DFT results

Calculations on La2CrO5 (Pnma) with hybrid DFT (HSE06) yield a computed bandgap of 3.18 eV.
Calculations on Ru2BrCl5 (Pmmn, #59) with r2SCAN+rVV10 yield a computed bandgap of 0.00 eV.